Crystal & Symmetry & Method & Remark & Formation enthalpy [eV/atom] \\
\hline
Ta-Ru-Co-Al compound TaRuCoAl & No. 99 & MS-B86bl & - & -0.51 \\
KBeP & P-6m2 & vdW-DF2 & - & -0.60 \\
silver cadmium aluminum sulfide AgCdAlS$_3$ & No. 8 & DFT-PBEsol & - & -0.70 \\
Nb-Rh-In compound NbRh$_3$In$_2$ & No. 123 & DFT-PBEsol & - & -0.43 \\
SnZn$_3$TeSe$_3$ & No. 6 & DFT-r2SCAN & - & -0.57 \\
W-Ta-Mo compound W$_2$TaMo$_3$ & No. 35 & DFT-HSE06 & doubtful: it includes the strain energy of another functional's geometry & -0.04 \\
ZrTaSi$_2$O$_7$ & No. 5 & DFT (LDA) & doubtful: it includes the strain energy of another functional's geometry & -2.98 \\
Ge5Se4Te & Immm & DFT-r2SCAN & - & -0.09 \\
hafnium zirconium sulfide HfZrS$_4$ & No. 10 & r2SCAN+D3(BJ) & - & -1.88 \\
GaAl$_2$N$_2$As & No. 119 & PET-OMat-S (machine-learned potential) & - & -0.54 \\
Cd2OSe & I-42d & DFT (LDA) & doubtful: it includes the strain energy of another functional's geometry & -0.83 \\
gold copper chloride AuCuCl$_6$ & No. 148 & DFT-PBEsol & - & -0.30 \\
Ta-Pt compound TaPt$_2$ & No. 139 & DFT (LDA) & - & -0.74 \\
Cu$_3$Al$_3$SeS$_5$ & No. 157 & SOGGA & - & -0.61 \\
titanium nickel phosphide TiNiP & No. 187 & DFT-HSE06 & doubtful: it includes the strain energy of another functional's geometry & -1.02 \\
TaGe2 & P6222 & DFT-PBEsol & - & -0.32 \\
Ba2BiNbO6 & C2/m & DFT-HSE06 & - & -2.56 \\
Au-Ag-Sn compound Au$_3$Ag$_3$Sn$_2$ & No. 187 & DFT-r2SCAN & - & -0.01 \\
La4Se5S & Pm & DFT-r2SCAN & - & -2.32 \\
Pb$_2$Zn$_3$S$_2$Te$_3$ & No. 160 & DFT (LDA) & - & -0.29 \\
copper phosphide Cu$_2$P & No. 225 & DFT-PBEsol & - & -0.12 \\
copper niobium arsenide Cu$_2$NbAs$_2$ & No. 164 & WC & - & -0.03 \\
barium calcium oxide BaCa$_3$O$_4$ & No. 65 & DFT-PBEsol & - & -2.83 \\
scandium hafnium nitride ScHfN$_2$ & No. 123 & PET-OMat-S (machine-learned potential) & - & -1.97 \\
La2LiCuSi2 & P-6m2 & DFT (LDA) & - & -0.55 \\
V-Rh compound VRh & No. 65 & RPA@r2SCAN & - & -0.45 \\
Mg-Ni-Ga compound Mg$_2$NiGa$_3$ & No. 25 & r2SCAN+rVV10 & - & -0.18 \\
yttrium scandium indium nitride Y$_2$ScInN$_4$ & No. 47 & DFT (LDA) & - & -1.80 \\
Ba$_2$Mg$_2$SiGe & No. 26 & DFT-r2SCAN & - & -0.51 \\
HgSnSTe & No. 12 & DFT-r2SCAN & - & -0.18 \\
BaAuGe2 & R-3m & AM05 & - & -0.50 \\
Ba$_2$TlIO$_6$ & No. 148 & DFT-HSE06 & doubtful: it includes the strain energy of another functional's geometry & -1.61 \\